Within DFT-PBE, Ba1 Cd1 Sn2 (Amm2) is found to have a volume of 35.8 Å³ per atom.
ordered Sn0.75Ge0.25O2 (C2/m) (+3% biaxial strain in the (010) plane) was studied in DFT-PBEsol, where its volume equals 12.0 Å³ per atom.
Within DFT (LDA), Cu1 O2 Pb1 (P4/nmm) (+0.8% biaxial strain in the (001) plane) is found to have a volume of 14.6 Å³ per atom.
ordered In0.5Ga0.5N (P3m1) was studied in GFN1-xTB (tight binding), where its volume equals 15.0 Å³ per atom.